First-principles data

magnesium molybdenum nitride MgMoN2 (space group P-6m2, no. 187); r2SCAN; formation energy per atom -1.04 eV per atom
Ba3PdV4P8O32 (space group C2, no. 5); r²SCAN+U; formation energy per atom -2.61 eV per atom
Y2O2(CO3) (space group Cmcm); r²SCAN+D4; formation energy per atom -3.10 eV per atom
GeWO4 (space group Cmmm, no. 65); HSE06; formation energy per atom -1.72 eV per atom
strontium bismuth scandium oxide Sr2BiScO6 (space group P21/c, no. 14); r2SCAN; formation energy per atom -2.68 eV per atom
scandium hafnium nitride Sc5Hf6N12 (space group P-3m1, no. 164); r2SCAN; formation energy per atom -1.95 eV per atom
vanadium oxide V2O5 (space group Fdd2, no. 43); r²SCAN+U; formation energy per atom -2.24 eV per atom [experiment: V2O5 (Pmmn): formation enthalpy -2.31 eV/atom (298 K)]
TaIn2ScAg2S8 (space group P2221, no. 17); r²SCAN+rVV10; formation energy per atom -0.98 eV per atom
LaPaC2 (space group R-3m); r²SCAN+rVV10; formation energy per atom -0.36 eV per atom
thallium zirconium nitride Tl2Zr6N5 (space group R-3m, no. 166); r2SCAN; formation energy per atom -1.44 eV per atom
MnNi15Cu4 intermetallic (space group P-1, no. 2); r2SCAN; formation energy per atom 0.00 eV per atom
scandium nickel germanide Sc2NiGe6 (space group Cmmm, no. 65); r2SCAN; formation energy per atom -0.44 eV per atom
Ba4B11O20F (space group Cmc21, no. 36); r2SCAN; formation energy per atom -2.90 eV per atom
rhombohedral Zn2GeO4; HSE06; formation energy per atom -1.67 eV per atom
TbCu2In intermetallic (space group Fm-3m, no. 225); r2SCAN; formation energy per atom -0.38 eV per atom
BaLaNi4In4 intermetallic (space group P2/m, no. 10); PBEsol; formation energy per atom -0.34 eV per atom
Bi2MgS4 (space group Fd-3m); r²SCAN+rVV10; formation energy per atom -0.75 eV per atom
Ba24AuIn15P32 (space group P1); HSEsol; formation energy per atom -0.93 eV per atom
tungsten nickel phosphide WNiP6 (space group C2/m, no. 12); r2SCAN; formation energy per atom -0.13 eV per atom
cobalt gallium antimonide Co9Ga8Sb2 (space group I4/mmm, no. 139); r2SCAN; formation energy per atom -0.12 eV per atom
La2CsSbS2 (space group P-3m1, no. 164); r²SCAN+rVV10; formation energy per atom -1.95 eV per atom
TlNi2GeVO7 (space group R-3, no. 148); r²SCAN+U; formation energy per atom -1.73 eV per atom
bismuth molybdenum oxide Bi2MoO6 (space group P-421m, no. 113); r²SCAN+rVV10; formation energy per atom -1.76 eV per atom
nickel hafnium rhenium oxide Ni2HfRe3O12 (space group Cmmm, no. 65); r2SCAN; formation energy per atom -1.88 eV per atom
lithium palladium hydride LiPd3H4 (space group Pm-3m, no. 221); r2SCAN; formation energy per atom -0.22 eV per atom
gallium boride GaB2 (space group P6/mmm, no. 191); r²SCAN+rVV10; formation energy per atom 0.39 eV per atom
thallium rhodium ruthenium oxide Tl4RhRu3O14 (space group Pmma, no. 51); r2SCAN; formation energy per atom -1.02 eV per atom
AlP (space group Pbam); r²SCAN+rVV10; formation energy per atom -0.68 eV per atom [experiment: AlP (F-43m): formation enthalpy -39.8 kcal/mol (298 K)]
Ti2Cd2B3 (space group P-3m1); r²SCAN+rVV10; formation energy per atom -0.74 eV per atom
manganese tin oxide MnSn2O6 (space group P42/mnm, no. 136); r²SCAN+U; formation energy per atom -1.89 eV per atom
Ca4YTe5 (space group I4/mmm); r²SCAN+rVV10; formation energy per atom -1.84 eV per atom
potassium scandium selenide KSc17Se25 (space group Cm, no. 8); r2SCAN; formation energy per atom -1.92 eV per atom